{"formula": "orthorhombic BaCrN2(010) surface", "sg": "Cmce", "xc": "RPBE", "oxygen adsorption energy calculated with the RPBE functional [eV]": -0.411}
{"formula": "orthorhombic SrGd2O4", "sg": "Pnma", "xc": "r2SCAN+rVV10", "density [g/cm^3]": 7.42, "signed distance to the hull of all other phases (positive above) [meV per atom]": -12, "energy of cohesion [eV atom⁻¹]": 6.71}